monoclinic SrIn2NpBr8 (P2/m, no. 10)
functional: r²SCAN+U
energy of formation: -1.50 eV/atom

Ag2SnSb (C2/m)
functional: r2SCAN
interband ε2 (0.5 eV): 87
interband ε2 (0.75 eV): 61
interband ε2 (1 eV): 44
interband ε2 (1.25 eV): 35
interband ε2 (1.5 eV): 28
interband ε2 (2 eV): 23

monoclinic MgGa4O7 (C2/c, no. 15)
functional: r2SCAN
electron mass (normal to the ab plane): 0.33 m_e
electron mass (along b): 0.34 m_e
electron mass (along a): 0.34 m_e

monoclinic RaMnCl5 (Cc, no. 9)
functional: r²SCAN+U+rVV10
energy of formation: -1.97 eV/atom

LaPdGe3 (I4mm)
functional: r2SCAN
bulk modulus: 96 GPa

rhombohedral Tl8NpS6 (R-3, no. 148)
functional: r²SCAN+rVV10
computed least direct gap: 1.27 eV
computed band gap with spin-orbit coupling: 1.22 eV

BaMg10Zn2 (Fmmm)
functional: r2SCAN
states at the Fermi level per eV per atom of its element (Ba 5d): 1.09
states at the Fermi level per eV per atom of its element (Zn 3d): 0.004

Na2Li2PtO4 (C2/m)
functional: r2SCAN
distance to the next valence band: 0.13 eV